formula & system & method & remark & layer-projected DOS at the Fermi energy, cation layer 7 [per eV per cation] & layer-projected DOS at the Fermi energy, cation layer 8 [per eV per cation] & layer-projected DOS at the Fermi energy, cation layer 9 [per eV per cation] & layer-projected DOS at the Fermi energy, cation layer 10 [per eV per cation] & layer-projected DOS at the Fermi energy, cation layer 11 [per eV per cation] & layer-projected DOS at the Fermi energy, cation layer 12 [per eV per cation] \\
\hline
t-PbTiO3(001) (space group P4mm) between TiN(001) electrodes in short circuit & 17 cation planes thick, ending in TiO2, rock-salt TiN strained to fit the film, abrupt single-domain model, planes counted from the interface that the polarization points away from & r²SCAN+rVV10 & not checked against measurements; the electrode is strained by up to 8.1% & 0.25 & 0.0035 & 0.34 & 0.0049 & 0.50 & 0.0060 \\